[r²SCAN+SOC] hexagonal IrRhPt6 (P-6m2): N(E) within ~0.2 eV of E_F = 1.556 states/eV per atom
[r²SCAN] VCrN2 (P63/mmc) (remark: doubtful): N(E) within ~0.2 eV of E_F = 0.401 states/eV per atom
[r²SCAN] monoclinic Sn6PbSi3 (Cm), -4.5% uniaxial deformation along [100], cell otherwise fixed: N(E) within ~0.2 eV of E_F = 0.025 states/eV per atom, energy difference ΔE with respect to the unstrained lattice = 21.32 meV per atom, stress along the uniaxial loading direction (positive for tension) = -5.051 GPa
[PBE+D3(BJ)] hexagonal TaMoS2Se2 (P-6m2): N(E) within ~0.2 eV of E_F = 0.447 states/eV per atom
[PBE] CdO (Fm-3m): N(E) within ~0.2 eV of E_F = 0.044 states/eV per atom
[PBEsol] monoclinic Co2PtNi (C2/m), (001) biaxial strain, ε = +1.2%: N(E) within ~0.2 eV of E_F = 1.103 states/eV per atom, avg. Fermi velocity v_F = 2.927 10⁵ m/s, spin polarisation of the electronic states near the Fermi level = -67.85 %, highest spin magnetic moment among all atomic sites = 1.763 Bohr magnetons, energy difference ΔE with respect to the unstrained lattice = 3.830 meV per atom, mean biaxial stress (tension positive) = 4.208 GPa
[LDA] B31 NiSi: N(E) within ~0.2 eV of E_F = 0.256 states/eV per atom
[PBE] monoclinic HfTiGeSi3 (C2), [100] axis strained uniaxially by -1%: N(E) within ~0.2 eV of E_F = 0.345 states/eV per atom